DFT results

- Co [Fm-3m], free-standing 1.1 nm thick (110) film, 9 atomic layers: r2SCAN on rescaled PBEsol geometries (remark: this method missed its lab check on elements' work functions) work function 4.56 eV
- ZrSiO4 [I41/amd], Rh on Zr's site, in the growth that favours it most, with chemical potentials relative to the elements of -0.32 eV for Rh and -8.92 eV for Zr: r2SCAN with HSE06 band edges (remark: not checked against measurements) midgap formation energy 2.38 eV